Simulation summary

Q: What does GGA-PBEsol give for YAgGe (P31m, #157)?
A: The a-axis lattice constant is 7.052 Å and the cell parameter along the c axis is 4.165 Å.

Task: estimate the GGA-PBEsol result for an atomically thin sheet of MoSe2 (molybdenum(IV) selenide).
Answer: a-axis lattice constant 3.269 Å and vertical distance between the top and bottom atoms 3.331 Å

Q: What does GGA-PBEsol give for Cd substituting for Ag (next to 9 Ag, 1 Bi, 3 Sb and 1 Sr) in SrAg4SbBi (R3m) (1 in 16)?
A: The a-axis lattice constant is 4.716 Å, the cell parameter along the c axis is 25.24 Å, the mean dopant-site bond length (CN = 14) is 3.146 Å and the relative change in volume per atom is 0.585 %.

Task: estimate the GGA-PBEsol result for a Si substitutional on Sb (site 4 of 4) in Al3AsSb2 (P3m1, #156) (Si doping level: 25%).
Answer: a-axis lattice constant 4.134 Å, cell parameter along the c axis 21.03 Å, mean dopant-site bond length (CN = 4) 2.492 Å and relative change in volume per atom -4.368 %